{"formula": "InGaZnO₄", "sg": "P2/m", "case": "antisite Zn on the Ga sublattice next to a W atom occupying an In lattice site, with its cations ordered, in its lowest form at each charge", "xc": "DFT-r2SCAN", "remark": "not checked against measurements", "relaxation volume ΔV_rel of the +1 charge state, Fermi energy at the valence band edge [Å3]": 3.3, "ΔV_rel (q = +1, E_F = E_C) [Å3]": 6.5}
{"formula": "Si2H6 adsorbed on Si-terminated tetragonal MoSi2(112) precovered with 4.0 N(CH3)2 per nm²", "case": "1.24 nm² cell", "xc": "rev-vdW-DF2", "net QTAIM charge on the adsorbate [e]": 0.00, "ΔΦ_ads [eV]": 0.06, "upper end of the adsorbate's harmonic vibrational spectrum [cm^-1]": 2160}
{"formula": "amorphous indium zinc oxide with an atomic In:Zn ratio of 1:5", "case": "In atom (bonded to 5 O; 3.55 Å from the defect) at an O vacancy holding two H (charge 0; as two H on metals; the missing O was bonded to 3 In; nearest metals In at 2.0 Å, In at 2.3 Å, In at 2.8 Å, Zn at 3.5 Å and Zn at 3.6 Å)", "xc": "LAK on r2SCAN geometries", "remark": "such values missed their lab check, which had only other elements; a learned potential made the glass", "nuclear quadrupole interaction constant C_Q(¹¹⁵In) [MHz]": 230}
{"formula": "Si(111) terminated with one H per outermost Si atom", "case": "etch step (*Si)SiH3 + H2O(g) → *SiH + SiH3(OH)(g) (H2O breaking the last Si-Si back bond), 1.15 nm² cell", "xc": "r2SCAN+rVV10", "remark": "this method missed its lab check on barriers", "activation energy E_a, referenced to the adsorbed state [eV]": 1.39, "transition state energy with respect to the separated reactants [eV]": 1.26, "reverse activation barrier relative to the adsorbed products [eV]": 1.95, "effective barrier including desorption, defined as the largest rise from any state to a later state [eV]": 1.39}
{"formula": "supported Pd_3 cluster on bare α-Al₂O₃(0001)", "case": "lowest form found, unreacted with the surface", "xc": "rev-vdW-DF2", "remark": "the same calculation in r2SCAN+rVV10 missed its lab check; the flat form isn't level", "energy gain per atom on clustering of isolated adatoms (positive if clustering is favourable) [eV]": 0.60, "energy to remove one atom from the cluster as an isolated adatom [eV]": 1.11, "per-atom energy with the bulk metal as zero [eV]": 1.81, "cohesive energy per atom of the adsorbed cluster, including its bonding to the surface, vs. free atoms (positive = bound) [eV]": 2.21}
{"formula": "gas-phase reaction Zr(iBu)(NMe2)3 → Zr(NMe2)3 + iBu", "xc": "r2SCAN-D4//PBE0-D3(BJ)", "remark": "not checked against measurements", "bond dissociation enthalpy, ΔH_298 [kJ mol⁻¹]": 266.9}
{"formula": "a C dangling bond (backed by three Si) near the interface of SiO2 on the polar faces of 4H-SiC", "case": "0.8 Å into the 4H-SiC from interface 2, the C face, (000-1), of 4H-SiC against SiO2, total charge 0, reaction: C-H + H2O → C-OH + H2", "xc": "DFT-HSE06", "remark": "one path at one site in one model; an end point may not be fully relaxed; the path dips below its end; not checked against measurements", "E_FS relative to isolated neutral passivated site + H₂O(g) [eV]": 3.47}
{"formula": "a-SiO₂ (4.1 OH/nm²)", "case": "reaction O-[C3H9Si]* + HfCp(OMe)3 → O-Hf(C5H5)(OMe)2* + [C3H9Si]OMe (HfCp(OMe)3 = (cyclopentadienyl)trimethoxohafnium) at a full inhibitor layer of (dimethylamino)trimethylsilane (bound by SiMe3(NMe2) + H* → SiC3H9* + C2H7N; 2.8 per nm²), less one molecule per cell,, 1.45 nm² cell", "xc": "r2SCAN+rVV10", "remark": "not checked against measurements; one patch of a glass that a learned potential made; the separated products may be too high; the slab has a lower form", "ΔE_r for non-interacting reactants going to non-interacting products [eV]": -0.16}
{"formula": "breakdown of SiH₂N(CH₃)₂ already adsorbed on Ni/Si-terminated NiSi(111) into N(CH₃)₂* and SiH₂*", "xc": "harmonic transition-state theory on optB88-vdW//rev-vdW-DF2", "remark": "the same calculation in rev-vdW-DF2 missed its lab check on barriers", "log10 of the rate constant of the forward reaction in s⁻¹ at 200 °C": 6.8, "log10 of the rate constant of the forward reaction in s⁻¹ at 300 °C": 7.9, "log10 of the rate constant of the forward reaction in s⁻¹ at 400 °C": 8.7, "log₁₀(k_−1/s⁻¹), reverse step, per site with θ = 1 for each reacting adsorbate, T = 300 °C": 6.2}
{"formula": "zincblende InP", "case": "Bi atom occupying a P lattice site", "xc": "r2SCAN+rVV10", "Bader charge of the Bi atom in charge state 0 [e]": -0.55}
{"formula": "gas-phase reaction B(OtBu)3 + HF → BF(OtBu)2 + tBuOH", "xc": "ωB97M(2)//PBE0-D3(BJ)", "remark": "not checked against measurements; the barrier from the reactants' complex may be much higher", "ΔH^‡ at 298 K for one step, referenced to isolated reactants [kJ mol⁻¹]": 69.9}
{"formula": "reaction Ru(dmbd)(CO)3(g) + 6 HCOOH(g) → Ru(s) + 15 CO(g) + 11 H2(g)", "case": "dmbd: 2,3-dimethylbutadiene", "xc": "RPBE//rev-vdW-DF2", "remark": "this method missed its lab check, putting depositions too far uphill", "ΔE_elec of reaction [eV]": 15.77, "Δ_rG at 200 °C, p_i = 1 bar for every gas [eV]": 0.30, "Δ_rG at 300 °C, p_i = 1 bar for every gas [eV]": -2.31, "Δ_rG at 400 °C, p_i = 1 bar for every gas [eV]": -4.93}